Simulation summary

r2SCAN meta-GGA run on AgLaBaS₃ [#63] finished: harmonic average of the effective mass of holes over crystal directions = 0.670 m_0
DFT (PBEsol) run on Lu4C3 [I-43d] finished: harmonic average of the effective mass of holes over crystal directions = 0.113 m_0, Hill shear modulus = 47.53 GPa, Young's modulus (Voigt–Reuss–Hill average) = 123.7 GPa, elastic constant C11 = 176.6 GPa, elastic constant C12 = 67.35 GPa
r2SCAN meta-GGA run on SnPb₂Mg₂S₅ [#160] finished: harmonic average of the effective mass of holes over crystal directions = 0.314 m_0
r2SCAN meta-GGA run on Li₃SbSeS₃ [#8] (remark: doubtful) finished: harmonic average of the effective mass of holes over crystal directions = 1.699 m_0
HISS run on ScAsO₄ [#60] finished: harmonic average of the effective mass of holes over crystal directions = 4.693 m_0
rVV10 run on ordered In₀.₁₂₅Ga₀.₈₇₅Se₀.₇₅S₀.₂₅ [#156] finished: harmonic average of the effective mass of holes over crystal directions = 0.128 m_0, Hill shear modulus = 17.42 GPa, Young's modulus (Voigt–Reuss–Hill average) = 44.11 GPa, elastic constant C11 = 85.01 GPa, elastic constant C12 = 24.79 GPa
GAM run on CsScCdI6 [P312] (remark: doubtful) finished: harmonic average of the effective mass of holes over crystal directions = 1.459 m_0
r2SCAN meta-GGA run on ordered Sr₂Zn₀.₅Cd₀.₅Bi₂ [#8] finished: harmonic average of the effective mass of holes over crystal directions = 0.187 m_0, maximum phonon frequency at Γ (simulation cell) = 147.8 cm-1, mixing energy relative to Sr₂CdBi₂ and Sr₂ZnBi₂ in the Cmc21 structure = 2.494 meV/atom
r2SCAN+rVV10 run on ordered Hf₀.₂Ti₀.₈S₂ [#12] finished: harmonic average of the effective mass of holes over crystal directions = 0.249 m_0
DFT (PBEsol) run on In₂NaSbTe₂ [#119] (remark: doubtful: the gap is so narrow that the bands may be inverted) finished: harmonic average of the effective mass of holes over crystal directions = 0.154 m_0
r2SCAN meta-GGA run on HfLi₂BaSe₃S [#8] finished: harmonic average of the effective mass of holes over crystal directions = 0.847 m_0, Hill shear modulus = 14.32 GPa, Young's modulus (Voigt–Reuss–Hill average) = 37.72 GPa, Voigt-Reuss-Hill Poisson ratio ν_VRH = 0.317, polycrystalline longitudinal sound velocity = 3.380 km s⁻¹
DFT (PBEsol) run on Ti₂PbO₅ [#59] finished: harmonic average of the effective mass of holes over crystal directions = 1.621 m_0, Hill shear modulus = 35.46 GPa, Young's modulus (Voigt–Reuss–Hill average) = 87.21 GPa, Voigt-Reuss-Hill Poisson ratio ν_VRH = 0.230, polycrystalline longitudinal sound velocity = 4.176 km s⁻¹
mTASK run on TlNaFr₂F₆ [#225] (remark: doubtful) finished: harmonic average of the effective mass of holes over crystal directions = 9.333 m_0
r2SCAN meta-GGA run on Pb₆S₅Se [#12] (remark: doubtful) finished: harmonic average of the effective mass of holes over crystal directions = 0.147 m_0
BEEF-vdW run on ScLiK₂I₆ [#87] (remark: doubtful) finished: harmonic average of the effective mass of holes over crystal directions = 1.599 m_0
r2SCAN meta-GGA run on ordered FrCs₀.₅K₁.₅I₃ [#12] finished: harmonic average of the effective mass of holes over crystal directions = 1.301 m_0